First-principles data

SnN2 [Pa-3] / DD-r²SCANH / calculated band gap 2.44 eV
3R-AgInO2, -3% uniaxial strain along [11-20] / r²SCAN / calculated band gap 0.68 eV [experimental value: unstrained AgInO2 (α, delafossite, R-3m): band gap 1.92 eV]